Simulation summary

With HSE06, we obtain for Ta3RuVN5 (P3m1) an average DOS within approximately ±0.2 eV of the Fermi level of 0.247 states/eV per atom.
With HSE06, we obtain for CsKIn2Pb2 (#99) (+3.38% shear deformation between [100] and [001]) a lowest zone-centre optic mode frequency (negative when imaginary) of 20.87 cm^-1.